* PdSe₂ (Pa3̄), I_{Se}, substitution level 1/16: SCAN (remark: doubtful: it includes the strain energy of another functional's geometry) energy of substitution 0.76 eV
* InSi2TaO8 (I-4m2), Ti substituting for In, 1 in 4: MACE-MPA-0 (machine-learned potential) energy of substitution -3.90 eV
* MoNb₂CN₂ (P6̄m2), Ru_{Mo}, substitution level 1/4: r2SCAN meta-GGA energy of substitution 2.96 eV
* ZnMnS₂ (Cm), Mg_{Zn}, substitution level 1/8: r2SCAN meta-GGA (remark: doubtful: it includes the strain energy of another functional's geometry) energy of substitution -1.34 eV
* GeSi5N8 (I-4), Bi substituting for Si (site 2 of 2), 1 in 10: r2SCAN meta-GGA (remark: doubtful: it includes the strain energy of another functional's geometry) energy of substitution 6.39 eV
* InFe₄Ti₂As (R3̄m), Pb_{In}, substitution level 1/4: SevenNet-0 (machine-learned potential) energy of substitution 1.03 eV
* hexagonal PdTe, In_{Pd}, substitution level 1/16: DFT (PBEsol) energy of substitution 0.80 eV
* Ga₃PAs₂ (P3m1), N_{P}, substitution level 1/4: DFT (PBE) (remark: doubtful) energy of substitution 1.54 eV
* Pb₃S₂Se (I4/mmm), Cl_{S}, substitution level 1/10: r2SCAN meta-GGA energy of substitution -0.16 eV
* ZrHfO₄ (Pc), S_{O} (site 4 of 4), substitution level 1/16: DFT (PBE) (remark: doubtful: it includes the strain energy of another functional's geometry) energy of substitution 4.71 eV
* V6GaSi (Pm-3), Cu substituting for Ga, 1 in 4: DFT (PBEsol) energy of substitution 1.10 eV
* SnSiO₄ (P4̄2₁m), Ge_{Sn}, substitution level 1/4: MACE-MPA-0 (machine-learned potential) energy of substitution -0.07 eV
* ZrAl3 (C2/m), Cd substituting for Al (site 3 of 3), 1 in 24: MACE-MPA-0 (machine-learned potential) energy of substitution 0.78 eV
* RbCsSb₂O₆ (Fm3̄m), Ba_{Rb}, substitution level 1/4: DFT (PBEsol) energy of substitution -4.93 eV
* Al₂YLaO₆ (R32), Zr_{Y}, substitution level 1/4: PET-OMat-S (machine-learned potential) energy of substitution 2.41 eV
* NbMoS4 (P-6m2), Bi substituting for Mo, 1 in 4: optB88-vdW (remark: doubtful: it includes the strain energy of another functional's geometry) energy of substitution 5.23 eV